r2SCANh predicts that orthorhombic mercury monoxide has a static k value of 9. When it is measured, the static permittivity is 9.4 (298 K, yellow form, at 100 kHz).
HSE06 hybrid DFT predicts that NaGaO2 (Pna21) has a computed energy gap of 4.7 eV.
DD-r2SCANH with spin-orbit coupling gives ordered ZnTe0.5S0.5 (I-42d) a computed energy gap of 2.8 eV. Measurements on ZnTe0.5S0.5 (alloy) find a band gap of 2.36 eV.
HSE06 hybrid DFT gives chalcopyrite silver selenogallate a net magnetic moment μ of 0.0 μB/atom.